DFT results

r2SCAN meta-GGA run on hexagonal AgCu3Au3In in P-6m2, #187, at a pressure of 6 GPa finished: computed band gap Eg = 0.00 eV
PBEsol+SOC run on tetragonal CoPtCu3Al3 in P4mm, #99 finished: magnetic moment per atom = 0.07 μB per atom